| Formula | Space group | Case | Theory | Remark | Result |
|---|---|---|---|---|---|
| InGa2P3 | Pm | point defect Se_P (site 6 of 6), 1/12 substitution | r²SCAN+D4+SOC | doubtful | substitution energy 0.61 eV |
| Hf3SnSe8 | P2/m | point defect H_i⁰, 24-atom simulation cell, with respect to the elemental phases | r²SCAN+rVV10 | doubtful: it includes the strain energy of another functional's geometry | defect formation energy 0.47 eV |
| Ni5Cu2Au2 | Immm | - | GGA-PBEsol | - | density of states within about 0.4 eV of the Fermi level 1.442 states/eV per atom; spin polarisation near the Fermi level -36.13 %; largest spin moment on one atom 0.370 μB; energy of mixing from Ni5Cu4 and Ni5Au4 in the I4/mmm structure -1.314 meV/atom |
| TaRuFeAl(110) surface | F-43m | 8.5-Å-thick slab | r²SCAN+rVV10 | - | net moment 0.19 μB per atom |
| In5BN3P3 | P3m1 | - | TM | doubtful: it includes the strain energy of another functional's geometry | energy of formation 0.08 eV per atom |
| HfTi6Sn4(10-11) surface | R-3m | 14.3-Å-thick slab | HSE | doubtful: it includes the strain energy of another functional's geometry | surface energy 1.75 J/m² |
| MgPd4Zn2Ga | P4/mmm | - | GGA-PBEsol | - | density of states within about 0.4 eV of the Fermi level 0.297 states/eV per atom |
| Li4NpO5 | I4/m | neutral Li interstitial, 30-atom cell | HISS | doubtful | computed widest gap near the Fermi level 2.621 eV |